Q: What does r²SCAN give for SrLaIr4Ge4 in P4/mmm?
A: The computed energy gap is 0.00 eV.

Q: What does r²SCAN give for ZnGa5Al in P4/mmm?
A: The CIELAB lightness L* is 96, the CIE a* is 0.00, the b* value is 0.00 and the chroma in the CIE L*a*b* colour space is 0.00.

Q: What does r²SCAN give for Al$_{4}$Co$_{5}$Zn in P4/mmm?
A: The DOS at E$_{F}$ is 0.26 per eV per atom.

Task: estimate the r²SCAN result for InLa$_{2}$PtZn in P2$_{1}$/m.
Answer: unscreened Drude plasma energy 2.43 eV, smallest principal Drude plasma energy ħω_p 2.07 eV, lowest-energy plasmon 12.14 eV, −ε$_{1}$/ε$_{2}$ at 633 nm 0.06, solar absorptance α$_{s}$ (opaque) 43 % and daylight transmittance of a 10 nm film 26 %